Calculated properties

We ran r²SCAN on Al-site Mg (Mg_{Al}) (next to 4 P) in rhombohedral InAl3P3Sb (R3m) (1 out of 12) and found that its unit-cell edge length a is 4.059 Å, its unit-cell parameter c is 40.43 Å, its average distance from the impurity site to the 4 nearest atoms is 2.519 Å and its change in average atomic volume is 0.692 %.